MnSO4·4H2O [P21/c]; r2SCAN+U+rVV10; spacing between the uppermost valence band and the next one of like spin: 0.00 eV
TcIBr3 [Cc]; r2SCAN+rVV10; EFG tensor eigenvalue V_zz for Tc: 2.37 ×10²¹ V/m²; EFG asymmetry (Tc): 0.45; magnitude of C_Q(Tc): 7.41 MHz; highest-frequency Tc NQR line: 1.21 MHz; EFG tensor eigenvalue V_zz for I: 49.4 ×10²¹ V/m²; EFG asymmetry (I): 0.29